First-principles data

Zn_Al (site 5 of 6) in Al2 As1 P1 in P3m1, No. 156 (site fraction 1/18) was studied in LDA, where its energy of substitution equals 1.22 eV.

Within r²SCAN+D3(BJ), As substituting for Te in PtTe2 in P-3m1 (1 in 18) is found to have an energy of substitution of 0.23 eV.

Within PBEsol, Al_Cd in Cd1 S2 Se1 Zn2 in P3m1, No. 156 (site fraction 1/4) is found to have an energy of substitution of 0.12 eV.

Within PET-OMAD-S (machine-learned potential), Sn_Al in Al2 Si2 Sr1 in P-3m1, No. 164 (site fraction 1/12) is found to have an energy of substitution of 0.62 eV.

La_Ca (next to 1 Ge and 3 Si) in Ca2 Ge1 Si1 Sr2 in Pmn21, No. 31 (site fraction 1/8) was studied in SevenNet-0 (machine-learned potential), where its energy of substitution equals -0.13 eV.

Pt_Ir in Ir (site fraction 1/27) was studied in PBEsol (remark: doubtful), where its energy of substitution equals 0.28 eV.

Within LDA, Ge_Bi in Bi1 I2 S2 Sb1 in Pmc21, No. 26 (site fraction 1/4) (remark: doubtful: it includes the strain energy of another functional's geometry) is found to have an energy of substitution of 0.94 eV.

Within optB88-vdW, Sb_Te in Cd2 Se1 Te1 in R3m, No. 160 (site fraction 1/7) (remark: doubtful) is found to have an energy of substitution of 1.51 eV.

Cl_S in Li1 S2 Sc1 in R-3m, No. 166 (site fraction 1/14) was studied in MACE-MPA-0 (machine-learned potential), where its energy of substitution equals -0.35 eV.

Ga_Mn in Mn1 S1 in I-4m2, No. 119 (site fraction 1/16) was studied in PBE, where its energy of substitution equals 0.73 eV.

Within PBE+D3(BJ), N substituting for S (site 1 of 3) in Mo4S3Se5 in P3m1 (1 in 9) is found to have an energy of substitution of 1.96 eV.

Within PET-MAD-S 1.6 (machine-learned potential), Zr_Ti in CsCl-type TiRu (site fraction 1/16) is found to have an energy of substitution of 0.54 eV.

Ga_Al (site 2 of 5) in Al7 Cu1 in P2/m, No. 10 (site fraction 1/28) was studied in PET-OMat-S (machine-learned potential), where its energy of substitution equals 0.10 eV.

Bi substituting for Se (site 1 of 4) in WSSe in P3m1 (1 in 12) was studied in LDA (remark: doubtful: it includes the strain energy of another functional's geometry), where its energy of substitution equals 2.54 eV.

Within PBE, Mn_Cr in Cr1 Te1 in Fm-3m, No. 225 (site fraction 1/16) is found to have an energy of substitution of -0.16 eV.

Within r²SCAN+rVV10, a vanadium substitutional on tungsten in Se1 Te1 W1 in P63mc, No. 186 (doped at 1 in 8, biaxially strained by -1.5% in the (0001) plane) (remark: doubtful: it includes the strain energy of another functional's geometry) is found to have an energy of substitution of -0.44 eV.